1. Zr(NMe2)4 adsorbed on bare Ge(100), with buckled dimers (p(2×2)), 0.78 intact molecules per nm²: r2SCAN+rVV10 shortest Zr-Ge bond length between adsorbate and surface 3.11 angstrom, shortest N-Ge bond length between adsorbate and surface 2.00 angstrom, largest-magnitude change in Zr-N bond length on adsorption (signed) 0.309 angstrom, largest-magnitude change in C-N bond length on adsorption (signed) 0.030 angstrom, largest-magnitude change in C-H bond length on adsorption (signed) -0.011 angstrom